Calculated properties

1. PbTiSnO6 in P21/c, gap: HSE06: the Bethe-Salpeter equation (on r2SCAN's bands) BSE binding energy of the lowest singlet exciton 0.165 eV, energy of the first bright exciton relative to the lowest singlet exciton 145 meV, energy spacing from the lowest singlet exciton (S1) to the first nondark one 145 meV
2. As1 Ni1 Zn1 in Pnma, (100) face, non-spin-polarized: r²SCAN surface energy 0.8 J m⁻²
3. La1 Nb1 O6 Ti1 in Pna2_1: r2SCANh cell volume per atom 12 A^3/atom
4. (NH4)3LiSn4F12 in P1: HSEsol theoretical minimum vertical gap between the valence and conduction bands 4.92 eV, theoretical SOC-corrected band gap 4.91 eV, density 3.20 g/cm^3, ΔE vs. competing phases 8 meV per atom
5. ordered MgTe0.25Se0.75 in P4/nmm: HSE theoretical energy band gap 1.8 eV
6. P23 Pd18 S13 in P1: r2SCAN, for its lowest face surface energy 0.08 J m⁻², work function Φ 4.76 eV
7. Bi1 Ca1 Pd6 in P-6m2: r²SCAN magnetic moment per atom 0.0 μB per atom
8. Ba2 O6 Sc1 Te1 in Fm-3m: r²SCAN G 89 GPa, Young's modulus of elasticity 220 GPa